DFT results

| Compound | Space group | System | Method | Remark | Result |
|---|---|---|---|---|---|
| F_O defect in a-In-Zn-O (In/Zn = 1/3) | - | at an O site originally bonded to Zn at 1.95 Å, Zn at 1.99 Å, Zn at 2.04 Å, In at 2.08 Å | DD-PBE0 | a learned potential made the glass; not checked against measurements; one site in one model; one of its charges may have a lower form; may include the glass's own relaxation; the ion has left its site, so it's more like an interstitial near a neutral vacancy; includes a lasting rearrangement of the glass | transition level (-/+) below E_c -0.69 eV |
| α-cristobalite SiO2(101) with 4.9 single silanols per nm² | - | reaction Y-O-H* + InMe3 → Y-O-InMe2* + CH4 (next cycle's ligand exchange; following O-H* + YCp3 → O-Y(C5H5)2* + CpH and then O-Y(C5H5)2* + H2O → O-Y(C5H5)(OH)* + CpH and then O-Y(C5H5)(OH)* + H2O → O-Y(OH)2* + CpH; the grafted Y is bonded to three O and one OH of the surface), 1.63 nm² cell | rev-vdW-DF2//r2SCAN+rVV10 | r2SCAN+rVV10 missed its lab check on barriers; a surface group had already gained or lost an atom, unlike in the equation; the reference surface relaxed to a lower form; the starting fragment isn't quite the equation's | barrier height ΔE‡ referenced to the adsorbed reactant state 1.14 eV; energy of the activated complex with the isolated reactants taken as zero 0.06 eV; reverse activation energy relative to the adsorbed products 1.15 eV |
| amorphous In-Ga mixed oxide with a molar In-to-Ga ratio of 2:1 | - | O atom (bonded to 2 In and 1 Ga; to 2 In and 2 Ga without the defect; 2.08 Å from the defect) at an O vacancy with one H 2.6 Å away (charge -1; as H on metal; the missing O was bonded to 2 In and 1 Ga; the metals nearest to the vacant site are In at 1.4 Å, In at 1.9 Å, Ga at 2.2 Å, In at 3.4 Å and In at 3.4 Å) | HSE06 on r2SCAN geometries | such values missed their lab check; a learned potential made the glass; metals trap two of the electrons, and in HSE06 such forms are almost never as stable as charge +1 | nuclear quadrupole coupling constant C_Q of ¹⁷O 4.78 MHz |
| InAl7N8 | Cm | Mn on In's site, an ordered alloy | DFT (r2SCAN) | - | distance between Mn and its nearest neighbor N in the -1 charge state 2.05 Å; displacement of Mn from the lattice site in charge state -1 0.02 Å |
| GaSb | F-43m, #216 | in shear on (111) along [1-10], other stresses relaxed | DFT (r2SCAN) | - | bond distance r_Ga–Sb (bond with the largest elongation, shear strain 0%) 2.657 Å; bond distance r_Ga–Sb (bond with the largest elongation, shear strain 1.4%) 2.657 Å; bond distance r_Ga–Sb (bond with the largest elongation, shear strain 3.5%) 2.658 Å; bond distance r_Ga–Sb (bond with the largest elongation, shear strain 7%) 2.663 Å; bond distance r_Ga–Sb (bond with the largest elongation, shear strain 10.5%) 2.670 Å; bond distance r_Ga–Sb (bond with the largest elongation, shear strain 14%) 2.680 Å |
| Mg and Mo co-doped wurtzite GaN (12.5% and 4.17% of cation sites, respectively) | - | stress-free, one quasi-random Ga40Mg6Mo2N48 cell, lowest unconstrained path found for polarization reversal in 48 formula units | HSE06 on r2SCAN+rVV10 geometries | not checked against measurements | ΔE_sw (switching barrier) 93.0 meV per formula unit |
| Mo3Al | Pm-3n | P trapped at a vacancy of Al | r2SCAN+rVV10 on rescaled r2SCAN geometries | not checked against measurements | log10 of the vacancy concentration per host atom required to trap 50% of the P at 100 °C -110.4; log10 of the vacancy concentration per host atom required to trap 50% of the P at 400 °C -61.3; log10 of the vacancy concentration per host atom required to trap 50% of the P at 800 °C -38.5 |
| the intermediate in the aqueous cleavage of the In-O bond of In(OH)2(H2O)-OIn(OH)2(H2O) (a cluster model of In2O3) by F⁻ | - | 3 further explicit waters, etchant at 1 mol/L, a path on which the metal first binds the new group; at this point: with the bond whole and a new group other than water on the metal | ωB97M-V/SMD//B3LYP-D4 | - | bond order (Wiberg) of the In–O linkage to the departing fragment 0.35 |
| isolated W adatom on Ta(110) under 3% biaxial tensile strain | - | - | transition-state theory on RPBE with r2SCAN+rVV10's prefactor | not checked against measurements | per-path rate constant for hopping in the lowest-barrier direction at 25 °C 0.0032 s⁻¹; per-path rate constant for hopping in the lowest-barrier direction at 100 °C 3.2 s⁻¹; per-path rate constant for hopping in the lowest-barrier direction at 250 °C 8300 s⁻¹; per-path rate constant for hopping in the lowest-barrier direction at 400 °C 650000 s⁻¹ |
| pristine Cu2O(111) | - | Cl atom (in C3H7Cl2Si; bonded to Si, and to Cu of the surface) of reacted Si(nPr)Cl3 (split into C3H7Cl2Si (on Cu and O) and Cl (on Cu)), coverage 0.81 per nm² | PBEsol ΔSCF on r2SCAN+rVV10 geometries | its lab check passed, but had no case like this; another termination may be more stable; the surface is metastable, as it has a lower form; includes a rearrangement of the slab; other products may be lower | BE(Cl 2p3/2) relative to E_vac of the surface prior to adsorption (single-line experimental calibration) 205.55 eV |
| the aqueous cleavage of the Si-O bond of Si(OSiH3)3-OH (a cluster model of SiO2) by F⁻ with NH4⁺ | - | 3 further explicit waters, etchant at 1 mol/L, its parts already together, associative path | PBE0-D3(BJ)/SMD//B3LYP-D4 | this method missed its lab check | effective activation Gibbs energy at 25 °C (maximum rise above the lowest preceding minimum, reactants included) 65.3 kJ/mol; log₁₀(k_TST/s⁻¹) per bond (25 °C, [preassociated etchant] = 1 M) 1.3 |
| amorphous Ga-Zn mixed oxide with a molar Ga-to-Zn ratio of 2:1 | - | O atom (bonded to 2 Ga and 1 Zn at 1.81 to 2.08 Å), defect-free, quenched sample 3 | DFT (r2SCAN) | such values missed their lab check; a learned potential made the glass | nuclear quadrupole coupling constant C_Q of ¹⁷O 3.28 MHz; η_Q 0.72 |
| low-density a-InGaZnO4 (ρ = 5.53 g/cm³) | - | O atom (bonded to 2 In and 1 Ga; 3.10 Å from the defect) at an O vacancy holding one H (charge -1; as H on metal; the missing O was bonded to 3 In and 1 Zn; nearest metals Zn at 2.1 Å, In at 2.3 Å, In at 2.5 Å, In at 2.5 Å and In at 2.8 Å) | DFT (r2SCAN) | not checked against measurements; a learned potential made the glass; it may ionize in a larger cell; metals trap two of the electrons, and in HSE06 such forms are almost never as stable as charge +1; without the cell's charged background, about 0.2 eV higher per unit of positive charge; with the core hole its sign may differ | O 1s binding energy shift in the initial-state approximation, relative to the O mean in the pristine film 0.10 eV; change in the atom's initial-state O 1s binding energy on introducing the defect -0.17 eV |
| wurtzite AlN | P63mc | Li on Al's site next to interstitial H, charge -1, C3v symmetry | RPBE at r2SCAN's lattice | - | H-N bond distance at the defect site 1.017 Å; d(H···N) from the defect H to the closest acceptor it faces 2.534 Å; Li-H bond distance at the defect site 1.742 Å |
| fluorinated monoclinic HfO2(-111), with 18.3 F per nm² | - | ligand transfer F* + TiCl4 → Cl* + TiFCl3, which hands Cl to a top Hf atom (originally bonded to 5 F and 3 O; already with 2 Cl in place of as many F; already 2.8 Å from its original site), 1.31 nm² cell | rev-vdW-DF2//r2SCAN+rVV10 | not checked against measurements; the starting surface has a lower form; the surface is metastable, as it has a lower form | overall reaction energy, separated reactants to separated products 0.27 eV; ΔE_rxn (separated reactants → adsorbed products, before desorption) 0.69 eV; ΔE_r between separated reactants and separated products, surface in its lowest-lying structure found -0.04 eV |
| polar Pca21 HfO2 containing 6.25 Y atoms per 100 cation sites and 1.56 compensating vacancies per 100 O sites (dopants successively filling adjacent cation sheets normal to [001]) | - | stress-free, Hf30Y2O63 cell, uniform polarization reversal with the polar and spacer layers swapping roles | DFT (r2SCAN) | not checked against measurements; another path to the same state is lower | ΔE_sw (switching barrier) 67.2 meV per formula unit |